First-principles data

At the transition-state theory on rev-vdW-DF2//r²SCAN+rVV10 (no better than guessing on published processes) level, the initial uptake of bis(ethylcyclopentadienyl)ruthenium after the inhibitor acetic acid (100 Pa; a full layer wherever it stays) on bare Ru(0001) versus AlN(0001), with NH2 on three in four of the top Al atoms and NH3 on the rest (precursor at 10 Pa) (remark: this method missed its lab check on sticking probabilities; first steps on ideal surfaces, not a film's selectivity; this approach missed its lab check on selectivity; uptake on AlN may be too low; uptake on Ru(0001) is rough) shows a log10(R_Ru(0001)/R_AlN) for uptake at 150 °C of -6.4, a log10(R_Ru(0001)/R_AlN) for uptake at 250 °C of -5.4 and a log10(R_Ru(0001)/R_AlN) for uptake at 350 °C of -4.7.